Simulation summary

ωB97M-V//r2SCAN+rVV10 run on N2H4/Si(100)-(2×1)-Cl (one Cl bonded to each dimer atom), coverage 0.85 per nm², intact (remark: not checked against measurements) finished: binding energy to the surface (negative if bound) = -0.40 eV
RPA@PBEsol//r2SCAN+rVV10 run on MeOH adsorbed on bare α-Al2O3(0001), coverage 0.73 per nm², intact finished: binding energy to the surface (negative if bound) = -1.49 eV